crystal & symmetry & functional & volume per atom [Å3/atom] \\
\hline
cubic NaCu3Co4O12 & Im-3 & r2SCAN meta-GGA & 9 \\
LaPaAl2 & Amm2 & r2SCAN meta-GGA & 27 \\